Calculated properties

According to r²SCAN, the (0001) surface plane of AlC2Tc in P63/mmc has a work function Φ of 3.41 eV.

According to r²SCAN, the (130) surface of Zr6N7 in Cmcm has a work function Φ of 2.27 eV.

At the r2SCAN+rVV10 level, the (110) surface plane of Hg2ScSn in Cmcm shows a work function Φ of 4.35 eV.

At the r²SCAN level, the (01-13) surface plane of Co2Rh3 in P-3m1 shows a work function Φ of 4.81 eV.

According to r²SCAN, the (310) surface plane of AlCMn3 in Pm-3m has a work function Φ of 4.19 eV.

At the r²SCAN level, the (111) surface of Mn4CuGe in P4/mmm shows a work function Φ of 4.02 eV.

At the r²SCAN level, the (021) surface plane of CoPd in Cmcm shows a work function Φ of 4.38 eV.

According to r²SCAN, the (102) surface plane of Al2FeRh in P4/mmm has a work function Φ of 4.70 eV.

At the r2SCAN+rVV10 level, the (111) surface plane of full-Heusler Co2FeSi shows a work function Φ of 4.08 eV.

At the r²SCAN level, the (01-18) surface plane of GaO2Sn in R-3m shows a work function Φ of 3.69 eV.

At the r²SCAN level, the (101) surface of Ti2BC in Cmcm shows a work function Φ of 4.18 eV.

According to r²SCAN, the (111) surface plane of Co4GeMn3 in P4/mmm has a work function Φ of 4.02 eV.

According to r²SCAN, the (100) surface of rock-salt VN in Fm-3m has a work function Φ of 3.57 eV. When VN (Fm-3m) is measured, the work function is 3.56 eV.

At the r²SCAN level, the (114) surface plane of GaIr2Mn4Ru in I-4m2 shows a work function Φ of 4.72 eV.

At the r²SCAN level, the (10-14) surface of Hf3GeC2 in R-3m shows a work function Φ of 3.82 eV.

According to r²SCAN, the (110) surface plane of zirconium monotelluride in I41md has a work function Φ of 3.42 eV.

At the r2SCAN+rVV10 level, the (100) surface plane of Co4In2Pd2Sc3Sn in Immm shows a work function Φ of 4.11 eV.

According to r²SCAN, the (11-22) surface plane of Fe2W in P63/mmc has a work function Φ of 4.42 eV.

According to r²SCAN, the (11-26) surface plane of OZr3 in R-3c has a work function Φ of 3.24 eV.

According to r²SCAN, the (10-11) surface plane of Sn2Sr in P-3m1 has a work function Φ of 3.66 eV.

According to r²SCAN, the (201) surface plane of CMoTa in C2/m has a work function Φ of 4.11 eV.

At the r²SCAN level, the (103) surface of ErFeC in P42/mmc shows a work function Φ of 3.39 eV.

According to r²SCAN, the (112) surface of Sn4Ge in Imma has a work function Φ of 4.53 eV.

According to r²SCAN, the (100) surface plane of BeMgSi in F-43m has a work function Φ of 3.77 eV.

According to r²SCAN, the (0001) surface plane of O2ScSn in R-3m has a work function Φ of 2.98 eV.

At the r²SCAN level, the (110) surface plane of SiW4 in I4/m shows a work function Φ of 4.24 eV.

According to r²SCAN, the (001) surface plane of Fe2GaSm5 in I4/mcm has a work function Φ of 3.46 eV.

At the r²SCAN level, the (10-10) surface plane of Fe9Hf2Th in P63/mmc shows a work function Φ of 3.67 eV.

According to r²SCAN, the (101) surface plane of Fe5GdSc4 in P4/m has a work function Φ of 3.20 eV.

According to r²SCAN, the (2-1-12) surface of Mg3NiAlMo6N12 in P312 has a work function Φ of 4.35 eV.

At the r²SCAN level, the (110) surface plane of cubic perovskite strontium ferrate(IV) shows a work function Φ of 5.78 eV.

According to r²SCAN, the (110) surface plane of AgCsSn2 in Fd-3m has a work function Φ of 2.38 eV.